First-principles data

MgHg2ZnS4 [Pmm2]; GGA-PBEsol; cell parameter a 4.013 Å; b 4.022 Å; unit-cell edge length c 11.44 Å